Computed values

Within LDA, a bilayer of BP on MoSSe in AbA Ac stacking (sites lettered from the bottom, anions upper case, MoSSe as Se-Mo-S from the bottom) (bottom-up stacking notation, uppercase anions, strained into a commensurate 1×1 cell) (remark: not checked against measurements) is found to have an energy relative to AbA Ba stacking of 25.25 meV per unit cell, an interlayer spacing between the facing atomic planes of 3.587 Å and an electrostatic potential step (vacuum above minus below) of -549.4 mV.